Calculations on the reaction MgH* + Cl* → Mg vacancy + MgHCl(g) at a top Mg atom (originally bonded to 5 Cl) on MgCl2(10-14) (1.56 nm² cell) with ωB97M-V//r2SCAN+rVV10 (remark: not checked against measurements) yield a desorption energy of the volatile etch product of 2.95 eV.